Task: estimate the r2SCAN result for ordered Ga$_{0.25}$Al$_{0.75}$Sb$_{0.75}$As$_{0.25}$ (space group Pm, #6).
Answer: v$_{L}$ (polycrystal) 4.881 km/s, polycrystalline transverse sound velocity 2.798 km/s and Θ$_{D}$ (elastic) 306.1 K

Q: What does LDA give for indium-site silver (AgIn) (site 1 of 3) in SnIn$_{3}$Pt$_{2}$ (space group R3m, #160) (dopant: Ag, 8.33%) (remark: doubtful: the k-mesh, or the interpolation on it, may be too coarse)?
A: The near-Fermi-level density of states (DOS, window half-width ≈ 0.4 eV) is 0.412 states/eV per atom.

Task: estimate the LAK result for a sheet of rucklidgeite (PbBi2Te4) (space group R-3m) (2 layers).
Answer: effective mass of electrons 0.12 m0

Task: estimate the PBE result for Al substituting for Ga (site 2 of 4) in Ga7P6As (space group Cm) (1 in 14).
Answer: lattice parameter a 6.782 Å, unit-cell edge length b 27.41 Å, c-axis lattice parameter 3.919 Å, mean distance between the dopant and its 4 nearest neighbours 2.386 Å and ΔV/V (per-atom volumes) -0.016 %